Task: estimate the PET-OMat-S (machine-learned potential) result for MgGeN2 (R3m) (-0.75% biaxial strain in the (0001) plane).
Answer: strain-induced change in total energy 1.419 meV atom⁻¹ and direction-averaged in-plane stress σip (positive for tension) -2.426 GPa

Q: What does r2SCAN+D3(BJ) give for Pt4SSe4Te3 (Pm)?
A: The shortest Pt nearest-neighbour distance is 2.459 Å and the d_max from Pt to its first coordination shell is 2.658 Å.

Q: What does PET-OMat-S (machine-learned potential) give for CaMg14Nb (P-6m2) (-0.8% biaxial strain in the (0001) plane)?
A: The strain-induced change in total energy is 0.853 meV atom⁻¹ and the direction-averaged in-plane stress σip (positive for tension) is -0.744 GPa.

Q: What does MACE-MPA-0 (machine-learned potential) give for LuAlO3 (C2/m)?
A: The V/N is 11.4 Å^3/atom.

Task: estimate the r2SCAN+rVV10 result for ordered PtGe0.25Si0.75 (Pm) (biaxially strained by -3.6% in the (100) plane).
Answer: electronic DOS in a window of about ±0.2 eV centered on the Fermi energy 0.266 states/eV per atom

Task: estimate the DFT-PBE result for MoAg (Cmmm) (-2% biaxial strain in the (100) plane).
Answer: electronic DOS in a window of about ±0.2 eV centered on the Fermi energy 0.729 states/eV per atom, mean Fermi velocity ⟨vF⟩ 5.507 10⁵ m/s and strain-induced change in total energy 1.385 meV atom⁻¹

Q: What does DFT-r2SCAN give for ordered Hf0.75Ti0.25N (P2_1/m)?
A: The electronic DOS in a window of about ±0.4 eV centered on the Fermi energy is 0.325 states/eV per atom.

Task: estimate the DFT-r2SCAN result for Au3PdSr2Ge4 (I2_12_12_1).
Answer: mass per unit volume 9.185 g/cm³, mean distance to the closest neighbouring atom 2.728 Å, a 6.372 Å, unit-cell edge length b 10.31 Å and lattice constant c 12.80 Å

Q: What does MACE-MPA-0 (machine-learned potential) give for Sr2SnNbO6 (P4/mmm)?
A: The V/N is 13.8 Å^3/atom.

Q: What does DFT-PBEsol give for hexagonal LiO (P6_3/mmc) (uniaxial [11-20] strain of +1%, laterally clamped)?
A: The lowest q = 0 optical phonon frequency ν_opt (minus sign if imaginary) is 131.8 cm-1, the direction-averaged optical dielectric constant is 3.203 and the direction-averaged n(0) is 1.790.

Task: estimate the DFT-PBEsol result for CoIr3Ni2Si3 (I-4m2).
Answer: magnetization M 0.15 μB/atom

Q: What does HSE06@PBE give for Sr2BaP2O8 (R-3m) (biaxially strained by +1.5% in the (0001) plane)?
A: The calculated minimum direct energy gap is 7.082 eV.

Measurements on ZrO2 (tetragonal, P42/nmc) find a smallest direct gap of 5.87 eV (film, nanostructure, 5 nm layers in Al2O3 nanolaminate, Al2O3 absorption subtracted, optical transmission and reflection).
Task: estimate the PBE0@PBE result for t-ZrO2 (ε_[110] = +1%, uniaxial).
Answer: calculated minimum direct energy gap 6.804 eV

Task: estimate the DFT-PBEsol result for Ca2TeSe (P4/mmm).
Answer: total-energy difference E − E(ordered P4/nmm) 1.922 meV atom⁻¹

Task: estimate the DFT-PBE result for Al4ZnMgO8 (F-43m) (under 5 GPa) (remark: doubtful).
Answer: hole effective mass (harmonic mean over directions) 1.087 m0

Q: What does DFT-PBEsol give for ordered Si0.5Ge2.5N4 (Cc) (biaxially strained by -1.6% in the (001) plane)?
A: The a is 8.032 Å, the unit-cell edge length b is 13.84 Å, the lattice constant c is 5.962 Å, the mass per unit volume is 5.044 g/cm³, the mean distance to the closest neighbouring atom is 1.789 Å and the shortest Si nearest-neighbour distance is 1.720 Å.

Task: estimate the MACE-MPA-0 (machine-learned potential) result for PbTiSr2O6 (P4/mmm).
Answer: lowest q = 0 optical phonon frequency ν_opt (minus sign if imaginary) -280.0 cm-1

Q: What does PBE+D3(BJ) give for SnSSe (Cm) (biaxially strained by -2.4% in the (100) plane)?
A: The calculated minimum direct energy gap is 0.811 eV.

Q: What does rSCAN give for Ni3Fe2Mn (P4/mmm) (biaxially strained by -1% in the (001) plane)?
A: The electronic DOS in a window of about ±0.2 eV centered on the Fermi energy is 0.557 states/eV per atom, the spin polarisation near the Fermi level is -41.41 % and the maximum site-projected spin moment is 3.370 μ_B.

Q: What does PET-OMat-S (machine-learned potential) give for HfTi3Si4 (Pmmm)?
A: The V/N is 15.4 Å^3/atom.

Task: estimate the PBE0 result for Ga3NP2 (P3m1) (remark: doubtful: the run may have ended in a false, metastable or unconverged electronic or spin state).
Answer: calculated E_gap 0.61 eV

Task: estimate the DFT-PBEsol result for ZrPb2GeN4 (Cm) (biaxially strained by -2% in the (100) plane).
Answer: conduction-band effective mass 0.45 m0

Q: What does MACE-MPA-0 (machine-learned potential) give for CdPb2S3 (P-3m1)?
A: The lowest q = 0 optical phonon frequency ν_opt (minus sign if imaginary) is 40.60 cm-1.

Q: What does HSE06@PBE give for Sn2SbTaO6 (Pmm2)?
A: The calculated E_gap is 1.77 eV.